Simulation summary

The (111) surface of Cs2IrCl6 (Fm-3m) (5.8 Å film) was studied in GGA-PBE, where its density of states within about 0.2 eV of the Fermi level equals 0.789 states/eV per atom, its spin polarisation near the Fermi level equals -88.69 % and its largest spin moment on one atom equals 0.561 μB.

LaSbTe (P4/nmm) was studied in GGA-PBEsol (remark: doubtful), where its density of states within about 0.2 eV of the Fermi level equals 0.175 states/eV per atom.

A (110) slab of orthorhombic Co1 Ni1 Si2 (#25) (thickness t = 4.3 Å) was studied in DFT-LDA, where its density of states within about 0.2 eV of the Fermi level equals 0.789 states/eV per atom and its largest spin moment on one atom equals 0.000 μB.

A two-dimensional crystal of CdI2-type titanium ditelluride (layer count 2) was studied in optB86b-vdW, where its density of states within about 0.2 eV of the Fermi level equals 0.471 states/eV per atom.